| Compound | Case | Functional | Length of the new Si-Si bond in the product [Å] |
|---|---|---|---|
| Si(110) slab with one H adsorbed on each Si atom of the top layer | reaction Si-H* + SiHCl3 → Si-SiHCl2* + HCl, A = 1.25 nm² per cell | r2SCAN+rVV10 | 2.36 |